Computed values

r2SCAN+rVV10 predicts that Na2SnAs2S6 in P-3 has a total magnetic moment per atom of 0.00 Bohr magnetons per atom.
r²SCAN gives FeTi4S8 in C2/m a total magnetic moment per atom of 0.18 Bohr magnetons per atom.
r²SCAN predicts that RbSbF6 in R-3 has a total magnetic moment per atom of 0.00 Bohr magnetons per atom.
r²SCAN gives CaAl2O4 in P63 a total magnetic moment per atom of 0.00 Bohr magnetons per atom.
optB86b-vdW gives Sb4As2Se3 in C2/m a total magnetic moment per atom of 0.00 Bohr magnetons per atom.
r2SCAN+rVV10 gives MgHgF4 in P21/c a total magnetic moment per atom of 0.00 Bohr magnetons per atom.
r²SCAN predicts that CsBa2Al2F11 in I4/mmm has a total magnetic moment per atom of 0.00 Bohr magnetons per atom.
r²SCAN predicts that CaAg in Cmcm has a total magnetic moment per atom of 0.00 Bohr magnetons per atom.
r2SCAN+rVV10 predicts that Zn2SnS4 in I-42m has a total magnetic moment per atom of 0.00 Bohr magnetons per atom.
r²SCAN predicts that Ti2GeSi in P21/m has a total magnetic moment per atom of 0.00 Bohr magnetons per atom.
HSE06 gives AlAsO3 in R-3 a total magnetic moment per atom of 0.00 Bohr magnetons per atom.
HSE06 gives Sr3MoN4 in Pbca a total magnetic moment per atom of 0.00 Bohr magnetons per atom.
r2SCAN+rVV10 predicts that anti-K2NiF4-type Ba4As2O has a total magnetic moment per atom of 0.00 Bohr magnetons per atom.
r²SCAN predicts that cubic perovskite CaNbO3 in Pm-3m has a total magnetic moment per atom of 0.00 Bohr magnetons per atom.
r2SCAN+U gives V2SiO5 in Fddd a total magnetic moment per atom of 0.00 Bohr magnetons per atom.
MS2 gives LiPtBi in F-43m a total magnetic moment per atom of 0.00 Bohr magnetons per atom.
HSEsol gives Zr2CuSb3 in P-4m2 a total magnetic moment per atom of 0.00 Bohr magnetons per atom.
r²SCAN gives Li5AlH8 in Cmmm a total magnetic moment per atom of 0.00 Bohr magnetons per atom.
r²SCAN gives Sr4Zn3Si in Pmm2 a total magnetic moment per atom of 0.00 Bohr magnetons per atom.
r²SCAN predicts that MnGa4O8 in C2/m (remark: the magnetic order is undecided) has a total magnetic moment per atom of 0.23 Bohr magnetons per atom.
r²SCAN predicts that MnAl2Si in P63/mmc has a total magnetic moment per atom of 0.00 Bohr magnetons per atom.
r²SCAN gives Cu3Au-type TiZn3 a total magnetic moment per atom of 0.00 Bohr magnetons per atom.
r²SCAN predicts that Bi2Ge3Se6 in R3m has a total magnetic moment per atom of 0.00 Bohr magnetons per atom.
r²SCAN gives YU2O6 in Immm (remark: the magnetic order is undecided) a total magnetic moment per atom of 0.33 Bohr magnetons per atom.
r2SCAN+rVV10 gives NaSnS2 in R-3m a total magnetic moment per atom of 0.00 Bohr magnetons per atom.
r²SCAN predicts that BaSrSiO4 in P-3m1 has a total magnetic moment per atom of 0.00 Bohr magnetons per atom.
r²SCAN predicts that Y2Ru2O7 in Fd-3m (remark: the magnetic order is undecided) has a total magnetic moment per atom of 0.00 Bohr magnetons per atom.
r²SCAN predicts that SrSiO3 in P-1 has a total magnetic moment per atom of 0.00 Bohr magnetons per atom.
r²SCAN gives CaMgPd in Pnma a total magnetic moment per atom of 0.00 Bohr magnetons per atom.
r²SCAN gives NdFeRu in Imma (remark: 4f moments left out; the magnetic order is undecided) a total magnetic moment per atom of 0.95 Bohr magnetons per atom.
r2SCAN+rVV10 gives CsPr2Ag3Te5 in Cmcm (remark: 4f moments left out) a total magnetic moment per atom of 0.00 Bohr magnetons per atom.
r²SCAN predicts that Hf3GaC2 in P63/mmc has a total magnetic moment per atom of 0.00 Bohr magnetons per atom.